| formula | symmetry | theory | formation enthalpy [eV per atom] |
|---|---|---|---|
| CsRbAuCl | F-43m | OFR2 | -1.12 |